Relaxed structures from a DFT study of these cases:
- atomic S on the Si/Ti-terminated C54-TiSi2(131) surface; axes a < b < c, 1.4 S atoms/nm²
- subsurface interstitial S under the Si/Ti-terminated C54-TiSi2(131) surface; axes a < b < c, 1.4 S atoms/nm²
- inward diffusion of S at the Si/Ti-terminated C54-TiSi2(131) surface; axes a < b < c, 1.4 S atoms/nm²
- outward diffusion of S at the Si/Ti-terminated C54-TiSi2(131) surface; axes a < b < c, 1.4 S atoms/nm²
- the transition state for diffusion of S into the Si/Ti-terminated C54-TiSi2(131) surface; axes a < b < c, 1.4 S atoms/nm²

They can include metastable forms, forms that only their symmetry keeps from distorting, and reference structures, such as a clean host or a free molecule. Many lattices were held, and may come from another functional. Learned potentials proposed many of the starting structures, and made any amorphous part.

A slab (1 S, 40 Si and 20 Ti atoms), relaxed in rev-vdW-DF2 with the first 18 atoms held:
61
Lattice="8.3057 0 0 -4.139 8.8658 0 0 0 23.3" pbc="T T F"
Si -1.577 3.965 5.5
Si 1.216 3.954 5.54
Ti 3.972 3.96 5.52
Ti -2.25 8.393 5.52
Si 0.507 8.398 5.5
Si 3.299 8.387 5.54
Si 0.493 1.588 6.075
Si 3.285 1.577 6.115
Ti 6.042 1.582 6.095
Ti -0.18 6.015 6.095
Si 2.576 6.021 6.075
Si 5.368 6.01 6.115
Ti -0.194 3.316 7.821
Si 2.562 3.321 7.801
Si 5.355 3.31 7.841
Si -0.868 7.743 7.841
Ti 1.889 7.749 7.821
Si 4.646 7.754 7.801
Si 4.608 0.957 8.321
Si -1.614 5.389 8.326
Ti 1.863 0.941 8.362
Si 7.422 0.931 8.383
Si 1.199 5.364 8.386
Ti 3.95 5.373 8.367
Si 1.184 2.659 10.135
Ti 3.954 2.671 10.107
Si 6.708 2.668 10.097
Ti -2.272 7.102 10.111
Si 0.483 7.101 10.092
Si 3.269 7.093 10.134
Si 0.464 0.308 10.66
Si 3.249 0.302 10.673
Ti 6.01 0.295 10.678
Ti -0.214 4.728 10.681
Si 2.546 4.733 10.663
Si 5.338 4.727 10.691
Ti -0.208 2.021 12.443
Si 2.546 2.05 12.375
Si 5.34 2.007 12.447
Si -0.897 6.448 12.434
Ti 1.873 6.458 12.421
Si 4.624 6.477 12.384
Si 0.448 8.502 12.934
Si -1.62 4.077 12.958
Si 1.215 4.057 13.049
Ti 3.936 4.111 13
Ti -2.291 8.548 12.966
Si 3.282 8.493 13.031
Ti 3.9 1.348 14.628
Si 0.388 5.882 14.576
Si 1.207 1.395 14.748
Si 6.613 1.405 14.693
Ti -2.285 5.805 14.708
Si 3.234 5.837 14.709
Si 5.21 3.359 15.195
Ti 1.8 7.873 15.225
Si 4.601 7.928 15.212
Ti -0.29 3.487 15.264
Si 2.482 3.453 15.269
Si -0.972 7.928 15.284
S -2.045 4.439 16.755

A slab (1 S, 40 Si and 20 Ti atoms), relaxed in rev-vdW-DF2 with the first 18 atoms held:
61
Lattice="8.3057 0 0 -4.139 8.8658 0 0 0 23.3" pbc="T T F"
Si -1.577 3.965 5.5
Si 1.216 3.954 5.54
Ti 3.972 3.96 5.52
Ti -2.25 8.393 5.52
Si 0.507 8.398 5.5
Si 3.299 8.387 5.54
Si 0.493 1.588 6.075
Si 3.285 1.577 6.115
Ti 6.042 1.582 6.095
Ti -0.18 6.015 6.095
Si 2.576 6.021 6.075
Si 5.368 6.01 6.115
Ti -0.194 3.316 7.821
Si 2.562 3.321 7.801
Si 5.355 3.31 7.841
Si -0.868 7.743 7.841
Ti 1.889 7.749 7.821
Si 4.646 7.754 7.801
Si 4.609 0.957 8.326
Si -1.616 5.389 8.323
Ti 1.865 0.94 8.367
Si 7.424 0.931 8.387
Si 1.203 5.362 8.38
Ti 3.948 5.374 8.368
Si 1.184 2.665 10.134
Ti 3.947 2.674 10.107
Si 6.707 2.667 10.093
Ti -2.272 7.105 10.1
Si 0.486 7.095 10.097
Si 3.278 7.097 10.139
Si 0.478 0.308 10.672
Si 3.258 0.293 10.68
Ti 6.007 0.294 10.679
Ti -0.218 4.724 10.678
Si 2.541 4.741 10.665
Si 5.34 4.733 10.69
Ti -0.211 2.03 12.437
Si 2.542 2.027 12.377
Si 5.345 2.022 12.434
Si -0.876 6.436 12.443
Si 4.638 6.477 12.385
Ti 1.876 6.454 12.458
Si -1.636 4.079 12.942
Si 0.461 8.529 12.905
Si 1.212 4.049 13.04
Ti 3.922 4.097 12.953
Si 3.259 8.512 12.967
Ti -2.282 8.515 13.06
Ti 3.94 1.396 14.639
Si 1.216 1.437 14.721
Si 6.59 1.427 14.669
Ti -2.282 5.826 14.69
Si 0.393 5.836 14.672
Si 3.296 5.823 14.707
Ti -0.277 3.439 15.229
Ti 1.83 7.878 15.188
Si 2.548 3.494 15.255
Si 5.252 3.507 15.25
Si -0.839 7.927 15.294
Si 4.479 7.997 15.279
S -2.358 7.163 16.785

A slab (1 S, 40 Si and 20 Ti atoms), relaxed in rev-vdW-DF2 with the first 18 atoms held:
61
Lattice="8.3057 0 0 -4.139 8.8658 0 0 0 23.3" pbc="T T F"
Si -1.577 3.965 5.5
Si 1.216 3.954 5.54
Ti 3.972 3.96 5.52
Ti -2.25 8.393 5.52
Si 0.507 8.398 5.5
Si 3.299 8.387 5.54
Si 0.493 1.588 6.075
Si 3.285 1.577 6.115
Ti 6.042 1.582 6.095
Ti -0.18 6.015 6.095
Si 2.576 6.021 6.075
Si 5.368 6.01 6.115
Ti -0.194 3.316 7.821
Si 2.562 3.321 7.801
Si 5.355 3.31 7.841
Si -0.868 7.743 7.841
Ti 1.889 7.749 7.821
Si 4.646 7.754 7.801
Si 4.606 0.965 8.326
Si -1.619 5.391 8.321
Ti 1.867 0.938 8.379
Si 7.431 0.93 8.38
Si 1.199 5.361 8.374
Ti 3.95 5.371 8.367
Si 3.206 7.143 10.029
Ti 3.964 2.666 10.139
Si 6.726 2.657 10.096
Ti -2.294 7.111 10.109
Si 0.463 7.11 10.057
Si 1.223 2.648 10.165
Si 2.562 4.745 10.645
Si 0.453 0.322 10.672
Si 3.246 0.299 10.705
Ti 5.993 0.3 10.695
Ti -0.183 4.711 10.696
Si 5.385 4.703 10.745
Si 4.411 6.566 12.055
Si -0.828 6.517 12.267
Ti -0.188 2.028 12.438
Ti 1.83 6.513 12.417
Si 2.589 2.026 12.458
Si 5.42 2.045 12.465
Si 1.231 4.043 12.923
Si -1.576 4.085 12.991
Si 0.478 8.605 13.012
Ti 3.976 4.162 13.099
Si 3.252 8.531 13.097
Ti -2.304 8.413 13.181
S 5.066 6.151 14.234
Si 0.05 6.128 14.546
Si 1.207 1.459 14.706
Ti 4.058 1.569 14.679
Si 6.731 1.45 14.814
Si 2.223 5.255 14.882
Ti -0.097 3.614 15.237
Si 5.649 3.62 15.242
Ti 1.834 7.88 15.235
Si 4.486 8.054 15.544
Si -0.804 8.262 15.607
Si 2.431 3.089 15.958
Ti -1.953 6.151 16.082

A slab (1 S, 40 Si and 20 Ti atoms), relaxed in rev-vdW-DF2 with the first 18 atoms held:
61
Lattice="8.3057 0 0 -4.139 8.8658 0 0 0 23.3" pbc="T T F"
Si -1.577 3.965 5.5
Si 1.216 3.954 5.54
Ti 3.972 3.96 5.52
Ti -2.25 8.393 5.52
Si 0.507 8.398 5.5
Si 3.299 8.387 5.54
Si 0.493 1.588 6.075
Si 3.285 1.577 6.115
Ti 6.042 1.582 6.095
Ti -0.18 6.015 6.095
Si 2.576 6.021 6.075
Si 5.368 6.01 6.115
Ti -0.194 3.316 7.821
Si 2.562 3.321 7.801
Si 5.355 3.31 7.841
Si -0.868 7.743 7.841
Ti 1.889 7.749 7.821
Si 4.646 7.754 7.801
Si 4.609 0.955 8.325
Si -1.616 5.391 8.32
Ti 1.862 0.942 8.358
Si 7.425 0.929 8.378
Si 1.197 5.363 8.381
Ti 3.945 5.372 8.366
Si 1.181 2.677 10.125
Ti 3.939 2.682 10.098
Si 6.71 2.669 10.076
Ti -2.265 7.104 10.112
Si 0.496 7.092 10.101
Si 3.275 7.096 10.136
Si 0.466 0.316 10.654
Si 3.267 0.296 10.686
Ti 6.023 0.294 10.69
Ti -0.221 4.723 10.696
Si 2.544 4.744 10.677
Si 5.347 4.72 10.678
Si 2.519 2.042 12.347
Si 5.288 2.037 12.351
Si 4.662 6.44 12.386
Ti -0.221 2.022 12.463
Si -0.855 6.419 12.49
Ti 1.881 6.431 12.485
Ti -2.279 8.519 12.941
Si 0.431 8.508 12.894
Si -1.675 4.083 12.951
Ti 3.905 4.084 12.968
Si 3.35 8.429 12.976
Si 1.176 4.06 13.052
Ti 3.969 1.43 14.614
Ti -2.265 5.83 14.699
Si 1.333 1.363 14.77
S 6.452 1.454 14.772
Si 0.36 5.836 14.778
Si 3.334 5.804 14.825
Ti -0.317 3.302 15.18
Si -3.676 7.892 15.202
Ti 1.881 7.954 15.159
Si 2.421 3.479 15.285
Si -0.904 7.974 15.263
Si 4.874 3.747 15.467
Si 7.82 0.851 16.564

A slab (1 S, 40 Si and 20 Ti atoms), relaxed in rev-vdW-DF2 with the first 18 atoms held:
61
Lattice="8.3057 0 0 -4.139 8.8658 0 0 0 23.3" pbc="T T F"
Si -1.577 3.965 5.5
Si 1.216 3.954 5.54
Ti 3.972 3.96 5.52
Ti -2.25 8.393 5.52
Si 0.507 8.398 5.5
Si 3.299 8.387 5.54
Si 0.493 1.588 6.075
Si 3.285 1.577 6.115
Ti 6.042 1.582 6.095
Ti -0.18 6.015 6.095
Si 2.576 6.021 6.075
Si 5.368 6.01 6.115
Ti -0.194 3.316 7.821
Si 2.562 3.321 7.801
Si 5.355 3.31 7.841
Si -0.868 7.743 7.841
Ti 1.889 7.749 7.821
Si 4.646 7.754 7.801
Si 4.598 0.951 8.339
Si -1.658 5.412 8.263
Si 1.239 5.372 8.329
Ti 1.869 0.926 8.426
Si 7.475 0.899 8.429
Ti 3.952 5.364 8.368
Si 6.573 2.678 9.908
Si 1.317 2.766 9.983
Si 0.518 7.138 10.097
Si 3.282 7.065 10.142
Ti 3.974 2.624 10.229
Ti -2.26 7.048 10.155
Ti -0.235 4.814 10.487
Ti 6.035 0.257 10.717
Si 2.594 4.72 10.705
Si 5.317 4.707 10.717
Si 3.25 0.24 10.763
Si 0.457 0.256 10.802
S -0.237 3.002 11.765
Si 5.266 1.825 12.495
Si -0.901 6.315 12.521
Ti 1.786 6.275 12.475
Si 4.703 6.298 12.46
Si 2.592 1.874 12.598
Si 3.241 8.141 12.966
Si 0.428 8.385 13.009
Ti 3.915 3.97 13.102
Ti -2.301 8.416 13.053
Ti -0.22 1.531 13.467
Si 1.389 3.871 13.575
Si 6.316 3.363 13.987
Si 0.283 5.782 14.683
Ti 4.148 1.292 14.814
Ti -2.33 5.784 14.78
Si 3.275 5.838 14.766
Ti 1.804 7.91 15.219
Si 1.611 1.21 15.291
Si 4.491 8.006 15.335
Si -1.04 7.926 15.42
Si 2.662 3.416 15.636
Ti -0.003 3.375 15.688
Si 6.548 1.537 15.887
Si 5.098 3.599 16.048

A slab (1 S, 40 Si and 20 Ti atoms), relaxed in rev-vdW-DF2 with the first 18 atoms held:
61
Lattice="8.3057 0 0 -4.139 8.8658 0 0 0 23.3" pbc="T T F"
Si -1.577 3.965 5.5
Si 1.216 3.954 5.54
Ti 3.972 3.96 5.52
Ti -2.25 8.393 5.52
Si 0.507 8.398 5.5
Si 3.299 8.387 5.54
Si 0.493 1.588 6.075
Si 3.285 1.577 6.115
Ti 6.042 1.582 6.095
Ti -0.18 6.015 6.095
Si 2.576 6.021 6.075
Si 5.368 6.01 6.115
Ti -0.194 3.316 7.821
Si 2.562 3.321 7.801
Si 5.355 3.31 7.841
Si -0.868 7.743 7.841
Ti 1.889 7.749 7.821
Si 4.646 7.754 7.801
Si 4.611 0.956 8.324
Si -1.611 5.391 8.321
Ti 1.869 0.946 8.363
Si 7.418 0.929 8.366
Si 1.199 5.364 8.39
Ti 3.948 5.371 8.377
Si 1.194 2.691 10.121
Ti 3.931 2.679 10.094
Si 6.715 2.65 10.081
Ti -2.263 7.091 10.128
Si 0.493 7.105 10.104
Si 3.283 7.08 10.134
Si 0.497 0.319 10.557
Si 5.347 4.698 10.647
Si 3.255 0.305 10.681
Ti 6.044 0.277 10.733
Ti -0.217 4.73 10.69
Si 2.538 4.748 10.708
Ti -0.193 1.972 12.406
Si 2.522 2.029 12.424
Si 5.255 2.051 12.36
Si 4.703 6.357 12.359
Si -0.862 6.424 12.497
Ti 1.894 6.529 12.486
Ti -2.384 8.511 12.938
Si 0.337 8.528 12.934
Si -1.617 4.062 12.963
Ti 3.924 4.085 13.033
Si 1.192 4.084 13.099
S 3.307 8.497 13.068
Si 6.566 1.527 14.335
Ti 3.979 1.404 14.711
Ti -2.28 5.8 14.685
Si 1.302 1.331 14.848
Si 0.383 5.88 14.776
Si 3.341 5.855 14.814
Ti 1.85 8.002 15.164
Ti -0.272 3.371 15.272
Si 2.48 3.522 15.264
Si -1.027 7.969 15.254
Si 5.236 3.535 15.503
Si -3.616 7.883 15.469
Si 6.311 1.548 16.586

A slab (1 S, 40 Si and 20 Ti atoms), relaxed in rev-vdW-DF2 with the first 18 atoms held:
61
Lattice="8.3057 0 0 -4.139 8.8658 0 0 0 23.3" pbc="T T F"
Si -1.577 3.965 5.5
Si 1.216 3.954 5.54
Ti 3.972 3.96 5.52
Ti -2.25 8.393 5.52
Si 0.507 8.398 5.5
Si 3.299 8.387 5.54
Si 0.493 1.588 6.075
Si 3.285 1.577 6.115
Ti 6.042 1.582 6.095
Ti -0.18 6.015 6.095
Si 2.576 6.021 6.075
Si 5.368 6.01 6.115
Ti -0.194 3.316 7.821
Si 2.562 3.321 7.801
Si 5.355 3.31 7.841
Si -0.868 7.743 7.841
Ti 1.889 7.749 7.821
Si 4.646 7.754 7.801
Si 7.381 0.946 8.316
Si 4.621 0.991 8.268
Si -1.596 5.335 8.299
Ti 1.848 0.953 8.38
Si 1.208 5.355 8.415
Ti 3.95 5.377 8.416
Ti -2.28 7.087 9.917
Si 0.515 7.07 10.132
Ti 3.955 2.671 10.201
Si 6.678 2.721 10.155
Si 3.244 7.079 10.171
Si 1.258 2.694 10.261
Si 3.418 0.287 10.439
Si 0.269 0.461 10.466
Ti 6.036 0.288 10.843
Ti -0.21 4.759 10.817
Si 2.589 4.767 10.785
Si 5.33 4.778 10.821
S -2.385 8.176 11.817
Ti 1.869 6.555 12.501
Ti -0.189 2.13 12.561
Si 2.554 2.061 12.611
Si 5.319 2.071 12.601
Si -0.702 6.406 12.867
Si -1.7 4.161 13.067
Ti 3.949 4.205 13.128
Si 1.278 4.132 13.179
Si 0.522 8.576 13.236
Si 3.152 8.719 13.25
Si 4.307 6.681 13.479
Ti -2.147 8.537 13.981
Ti 3.946 1.438 14.901
Si 6.623 1.502 14.973
Ti -2.132 5.846 15.016
Si 0.602 5.913 14.969
Si 1.026 1.589 15.066
Ti -0.309 3.596 15.349
Si 2.527 3.547 15.377
Si 5.219 3.561 15.459
Ti 2.009 7.93 15.479
Si 3.54 5.644 15.558
Si -0.488 7.917 15.845
Si 4.537 7.827 15.912

A slab (1 S, 40 Si and 20 Ti atoms), relaxed in rev-vdW-DF2 with the first 18 atoms held:
61
Lattice="8.3057 0 0 -4.139 8.8658 0 0 0 23.3" pbc="T T F"
Si -1.577 3.965 5.5
Si 1.216 3.954 5.54
Ti 3.972 3.96 5.52
Ti -2.25 8.393 5.52
Si 0.507 8.398 5.5
Si 3.299 8.387 5.54
Si 0.493 1.588 6.075
Si 3.285 1.577 6.115
Ti 6.042 1.582 6.095
Ti -0.18 6.015 6.095
Si 2.576 6.021 6.075
Si 5.368 6.01 6.115
Ti -0.194 3.316 7.821
Si 2.562 3.321 7.801
Si 5.355 3.31 7.841
Si -0.868 7.743 7.841
Ti 1.889 7.749 7.821
Si 4.646 7.754 7.801
Si 4.633 0.975 8.235
Si 1.214 5.341 8.344
Si -1.622 5.397 8.335
Ti 1.892 0.931 8.434
Si 7.432 0.93 8.368
Ti 3.948 5.373 8.371
Ti 3.928 2.612 10.118
Si 1.158 2.692 10.139
Si 6.7 2.667 10.081
Si 0.565 7.009 10.053
Si 3.273 7.094 10.146
Ti -2.241 7.176 10.133
Si 0.345 0.323 10.666
S 3.264 0.297 10.726
Ti 5.939 0.294 10.666
Ti -0.224 4.726 10.705
Si 2.548 4.736 10.686
Si 5.338 4.74 10.695
Si 5.334 2.047 12.422
Ti -0.21 2.052 12.448
Si 2.464 2.157 12.443
Si 4.639 6.505 12.398
Si -0.849 6.429 12.522
Ti 1.877 6.472 12.454
Ti -2.25 8.57 12.892
Si -1.643 4.083 12.98
Ti 3.93 4.133 12.996
Si 0.485 8.497 12.993
Si 1.15 4.13 13.102
Si 3.295 8.521 13.084
Ti 3.907 1.405 14.594
Si 6.499 1.471 14.623
Ti -2.287 5.821 14.687
Si 1.256 1.38 14.76
Si 3.277 5.84 14.775
Si 0.344 5.882 14.802
Ti -0.262 3.369 15.281
Si 2.546 3.486 15.271
Si 5.232 3.503 15.334
Si -3.665 7.898 15.26
Ti 1.862 7.934 15.27
Si -0.965 7.97 15.282
Si 7.794 0.884 16.554

A slab (1 S, 40 Si and 20 Ti atoms), relaxed in rev-vdW-DF2 with the first 18 atoms held:
61
Lattice="8.3057 0 0 -4.139 8.8658 0 0 0 23.3" pbc="T T F"
Si -1.577 3.965 5.5
Si 1.216 3.954 5.54
Ti 3.972 3.96 5.52
Ti -2.25 8.393 5.52
Si 0.507 8.398 5.5
Si 3.299 8.387 5.54
Si 0.493 1.588 6.075
Si 3.285 1.577 6.115
Ti 6.042 1.582 6.095
Ti -0.18 6.015 6.095
Si 2.576 6.021 6.075
Si 5.368 6.01 6.115
Ti -0.194 3.316 7.821
Si 2.562 3.321 7.801
Si 5.355 3.31 7.841
Si -0.868 7.743 7.841
Ti 1.889 7.749 7.821
Si 4.646 7.754 7.801
Si 4.608 0.96 8.322
Si -1.615 5.389 8.321
Ti 1.867 0.94 8.371
Si 7.421 0.931 8.387
Si 1.204 5.363 8.376
Ti 3.949 5.374 8.36
Si 1.179 2.657 10.138
Ti 3.944 2.668 10.112
Si 6.704 2.672 10.099
Ti -2.279 7.109 10.098
Si 0.485 7.102 10.072
Si 3.272 7.101 10.125
Si 0.475 0.302 10.697
Si 3.25 0.292 10.674
Ti 6.013 0.298 10.684
Ti -0.212 4.726 10.68
Si 2.541 4.729 10.663
Si 5.335 4.732 10.693
Ti -0.235 2.028 12.447
Si 2.548 2.004 12.404
Si -0.907 6.466 12.369
Ti 1.871 6.463 12.408
Si 4.627 6.496 12.37
Si 5.36 2.025 12.456
Si 0.503 8.548 12.852
Si 1.221 4.039 13.015
Si -1.649 4.097 12.96
Ti 3.934 4.091 12.951
Ti -2.245 8.514 13.149
Si 3.283 8.504 13.057
Si 0.354 5.813 14.486
Ti 3.904 1.294 14.685
Si 1.119 1.462 14.749
Si 3.322 5.799 14.727
Ti -2.271 5.931 14.653
Si 6.558 1.409 14.786
Ti 1.78 7.776 15.19
Si 4.426 7.949 15.25
Ti -0.249 3.517 15.25
Si 2.572 3.46 15.255
Si 5.303 3.527 15.255
S -0.779 7.883 15.435
Si 1.529 5.302 16.529

A slab (1 S, 40 Si and 20 Ti atoms), relaxed in rev-vdW-DF2 with the first 18 atoms held:
61
Lattice="8.3057 0 0 -4.139 8.8658 0 0 0 23.3" pbc="T T F"
Si -1.577 3.965 5.5
Si 1.216 3.954 5.54
Ti 3.972 3.96 5.52
Ti -2.25 8.393 5.52
Si 0.507 8.398 5.5
Si 3.299 8.387 5.54
Si 0.493 1.588 6.075
Si 3.285 1.577 6.115
Ti 6.042 1.582 6.095
Ti -0.18 6.015 6.095
Si 2.576 6.021 6.075
Si 5.368 6.01 6.115
Ti -0.194 3.316 7.821
Si 2.562 3.321 7.801
Si 5.355 3.31 7.841
Si -0.868 7.743 7.841
Ti 1.889 7.749 7.821
Si 4.646 7.754 7.801
Si 4.608 0.957 8.312
Si -1.612 5.388 8.33
Ti 1.863 0.942 8.361
Si 7.423 0.931 8.385
Si 1.201 5.363 8.373
Ti 3.951 5.377 8.363
Si 1.182 2.67 10.128
Ti 3.95 2.668 10.099
Si 6.713 2.67 10.098
Ti -2.282 7.107 10.102
Si 0.487 7.089 10.096
Si 3.279 7.103 10.135
Si 3.267 0.282 10.635
Si 0.474 0.314 10.702
Ti 6.002 0.295 10.662
Ti -0.213 4.729 10.693
Si 2.557 4.746 10.651
Si 5.348 4.729 10.695
Si 2.591 2.03 12.27
Si 5.357 2.007 12.428
Ti 1.862 6.452 12.436
Si 4.634 6.485 12.379
Ti -0.197 2.024 12.498
Si -0.888 6.451 12.464
Si 0.446 8.532 12.883
Si -1.642 4.087 12.968
Si 1.247 4.051 12.982
Ti 3.937 4.073 12.96
Si 3.254 8.491 13.012
Ti -2.303 8.558 13.147
Ti 3.825 1.378 14.639
Si 0.442 5.703 14.744
Ti -2.313 5.844 14.695
Si 3.286 5.764 14.692
Si 6.487 1.396 14.766
S 1.283 1.465 14.798
Ti -0.207 3.306 15.145
Ti 1.813 7.851 15.107
Si -0.655 7.745 15.195
Si 2.572 3.546 15.312
Si 5.283 3.478 15.267
Si 4.276 7.774 15.279
Si -2.282 8.582 16.606

A slab (1 S, 40 Si and 20 Ti atoms), relaxed in rev-vdW-DF2 with the first 18 atoms held:
61
Lattice="8.3057 0 0 -4.139 8.8658 0 0 0 23.3" pbc="T T F"
Si -1.577 3.965 5.5
Si 1.216 3.954 5.54
Ti 3.972 3.96 5.52
Ti -2.25 8.393 5.52
Si 0.507 8.398 5.5
Si 3.299 8.387 5.54
Si 0.493 1.588 6.075
Si 3.285 1.577 6.115
Ti 6.042 1.582 6.095
Ti -0.18 6.015 6.095
Si 2.576 6.021 6.075
Si 5.368 6.01 6.115
Ti -0.194 3.316 7.821
Si 2.562 3.321 7.801
Si 5.355 3.31 7.841
Si -0.868 7.743 7.841
Ti 1.889 7.749 7.821
Si 4.646 7.754 7.801
Si 4.61 0.966 8.311
Si -1.622 5.388 8.33
Si 7.414 0.946 8.362
Ti 1.855 0.952 8.4
Si 1.2 5.366 8.385
Ti 3.95 5.359 8.351
Si 1.246 2.767 10.01
Ti 4.002 2.677 10.141
Si 6.717 2.705 10.057
Si 3.256 7.018 10.124
Ti -2.264 7.091 10.136
Si 0.5 7.101 10.088
Si 0.362 0.248 10.554
Si 3.28 0.282 10.636
Ti 6.019 0.282 10.646
Si 5.386 4.722 10.73
Ti -0.207 4.796 10.737
Si 2.584 4.699 10.761
S 0.78 1.933 12.327
Si 3.071 1.937 12.434
Ti 1.813 6.441 12.425
Si 4.652 6.486 12.374
Si 5.633 2.059 12.484
Si -0.891 6.561 12.515
Si 3.222 8.388 12.847
Si 0.506 8.593 12.953
Ti -2.344 8.657 12.974
Si -1.432 4.098 13.11
Ti 4.036 4.137 13.144
Si 1.088 4.153 13.268
Ti -0.659 1.498 14.24
Ti -2.327 6.001 14.685
Si 3.253 6.021 14.677
Ti 4.112 1.477 14.765
Si 0.386 6.043 14.835
Si 2.498 3.584 15.174
Si -3.772 8.097 15.202
Ti 1.83 8.157 15.194
Si 5.583 3.588 15.293
Si -1.045 8.111 15.28
Si 1.619 1.364 15.448
Ti -0.116 3.639 15.597
Si 6.233 1.673 16.393

A slab (1 S, 40 Si and 20 Ti atoms), relaxed in rev-vdW-DF2 with the first 18 atoms held:
61
Lattice="8.3057 0 0 -4.139 8.8658 0 0 0 23.3" pbc="T T F"
Si -1.577 3.965 5.5
Si 1.216 3.954 5.54
Ti 3.972 3.96 5.52
Ti -2.25 8.393 5.52
Si 0.507 8.398 5.5
Si 3.299 8.387 5.54
Si 0.493 1.588 6.075
Si 3.285 1.577 6.115
Ti 6.042 1.582 6.095
Ti -0.18 6.015 6.095
Si 2.576 6.021 6.075
Si 5.368 6.01 6.115
Ti -0.194 3.316 7.821
Si 2.562 3.321 7.801
Si 5.355 3.31 7.841
Si -0.868 7.743 7.841
Ti 1.889 7.749 7.821
Si 4.646 7.754 7.801
Si 4.615 0.96 8.322
Si -1.631 5.392 8.321
Ti 1.855 0.944 8.398
Si 7.423 0.938 8.382
Si 1.196 5.376 8.373
Ti 3.941 5.356 8.364
Si 6.702 2.71 10.047
Si 1.259 2.777 9.98
Ti 4.006 2.672 10.138
Si 3.252 7.003 10.142
Ti -2.254 7.096 10.147
Si 0.506 7.108 10.082
Si 0.376 0.273 10.599
Si 3.28 0.292 10.659
Ti 6.031 0.279 10.683
Si 5.374 4.728 10.739
Ti -0.222 4.792 10.682
Si 2.551 4.649 10.847
S 0.768 1.957 12.275
Si 2.979 2.008 12.422
Ti 1.814 6.453 12.389
Si 4.627 6.506 12.381
Si 5.569 2.078 12.457
Si -0.89 6.537 12.481
Si 3.189 8.389 12.955
Si 0.509 8.595 13.008
Ti -2.354 8.65 13.023
Ti 4.094 4.136 13.109
Si -1.395 4.119 13.158
Ti -0.674 1.632 14.196
Si 0.484 5.754 14.399
Si 2.042 3.712 14.569
Ti 4.017 1.529 14.728
Ti -2.358 6.042 14.733
Si 3.241 5.999 14.673
Si 4.416 8.209 15.239
Si 5.489 3.593 15.257
Ti 1.714 8.047 15.316
Si -1.121 8.204 15.35
Si 1.536 1.499 15.548
Ti -0.304 3.74 15.747
Si 6.146 1.641 16.324
Si -0.215 6.373 16.536
